First-principles data

Calculations on 1L WSe2 contacted by Nb(110) with r2SCAN+rVV10 yield an unrelaxed W_sep of 1.388 J m-2, a vertical separation d_z at the interface of 2.445 Å, a contact work function of 4.618 eV and a vacuum level (VL) shift due to the added sheet of -0.438 eV.
With r2SCAN+rVV10 with HSE06 band edges, we obtain for orthorhombic InGaN2(100) [wurtzite (11-20)]/β-NaN3(11-20) a hole barrier from InGaN2 into NaN3 of 1.16 eV and an electron barrier from NaN3 into InGaN2 of -2.48 eV.
Calculations on a Ca3W/amorphous SiO2 stack with r2SCAN with HSE06 band edges (remark: a learned potential made the glass; doubtful) yield a p-type Schottky barrier height of 6.313 eV.
Calculations on a largely disordered LuZr/amorphous HfO2 stack, with 7 interfacial O atoms per nm² with r2SCAN with HSE06 band edges (remark: a learned potential made the glass; doubtful) yield a p-type Schottky barrier height of 4.583 eV.
With r2SCAN+rVV10, we obtain for tetragonal BaTiO3(110) with a cubic Co2MnGa(110) overlayer a smallest cross-interface atomic separation of 1.89 Å and an interface dipole of 1.12 eV.
With DFT-r2SCAN, we obtain for a crystalline NiTc/amorphous HfO2 stack, with 4.5 interfacial O atoms per nm² (remark: a learned potential made the glass) a work function Φ of the detached electrode of 5.632 eV and a rigid work of separation of 2.334 J m-2.
Calculations on a cubic TaN(100) contact to hexagonal MgTe(10-10) with r2SCAN+rVV10 with HSE06 band edges (remark: this method failed a lab check: a barrier's change between two metals on one substrate) yield an n-type Schottky barrier height of 1.08 eV and a p-type Schottky barrier height of 2.03 eV.
Calculations on P substituting for Si at the TiN(001)/Si(001) interface (1.35×10¹⁴ per cm²) with DFT-HSE06 (remark: a coarse k-mesh; an idealized interface; the same calculation in r2SCAN failed its lab check) yield a change in n-type Schottky barrier height (doped − undoped) of -0.33 eV.
With DFT-r2SCAN, we obtain for a largely disordered Lu3Nb/amorphous Al2O3 stack, with 7 interfacial O atoms per nm² (remark: a learned potential made the glass; this method failed its lab check) an effective work function (EWF) of 3.081 eV.
Calculations on cubic SiC2N4(100) with a cubic Fe(100) overlayer with r2SCAN+rVV10 yield a smallest cross-interface atomic separation of 1.89 Å and an interface dipole of -2.56 eV.
Calculations on Pm-3m LaPb3(110) on F-43m BeTe(110) with r2SCAN+rVV10 with HSE06 band edges (remark: this method failed a lab check: a barrier's change between two metals on one substrate) yield an n-type Schottky barrier height of 1.15 eV and a p-type Schottky barrier height of 1.23 eV.
With DFT-r2SCAN, we obtain for Si0.5Ge0.5 on (001) Si with P substitution for either Ge or Si at the interface (1.69×10¹⁴ per cm²) (remark: the alloy is an ordered stand-in) a segregation energy relative to bulk silicon of 0.00 eV, an energy of segregation to the interface from within Si0.5Ge0.5 of -0.13 eV and a dopant energy difference (Si0.5Ge0.5 interior minus Si interior) of 0.13 eV.
With r2SCAN+rVV10, we obtain for R-3m BaNiF6(11-20) on Fddd BaAu2P4(001) a smallest cross-interface atomic separation of 1.63 Å.
With r2SCAN+rVV10, we obtain for Au(111) on a TaB(111) (CrB type) substrate an interfacial cleavage energy of 2.80 J m-2, a contact angle θ of 0 degrees and a film–substrate separation of 2.19 Å.
Calculations on orthorhombic GeS(100) with a rhombohedral GaBO3(10-14) overlayer with r2SCAN+rVV10 yield a work of separation (WoS) of 0.38 J m-2, a smallest cross-interface atomic separation of 2.78 Å and an interface dipole of 0.15 eV.
With r2SCAN+rVV10 with HSE06 band edges, we obtain for cubic Ge(110)/tetragonal CuInS2(110) (remark: not checked against measurements) a hole barrier from Ge into CuInS2 of 1.15 eV and an electron barrier from CuInS2 into Ge of 0.63 eV.